Simulation summary

At the r²SCAN level, monoclinic Au2 In2 O3 S3 [C2] (under biaxial strain of +2% in the (100) plane) shows a theoretical band gap of 0.56 eV.